Computed values

Cu₂O(100) model of Cu native oxide with 5.6 bridging OH nm⁻² compared with amorphous SiO₂ with 4.1 OH nm⁻², initial uptake of dicarbonyl(methylcyclopentadienyl)(nitrosyl)molybdenum with no inhibitor, at 10 Pa precursor / transition-state theory on r2SCAN+rVV10 (no better than guessing on published processes) (remark: this method missed its lab check on sticking probabilities; first steps on ideal surfaces, not a film's selectivity; one patch of a glass that a learned potential made; the slab has a lower form; this approach missed its lab check on selectivity) / decimal log of the ratio of uptake rates on oxidized Cu and on SiO₂ at 150 °C 5.3 / decimal log of the ratio of uptake rates on oxidized Cu and on SiO₂ at 250 °C 4.2 / decimal log of the ratio of uptake rates on oxidized Cu and on SiO₂ at 350 °C 3.4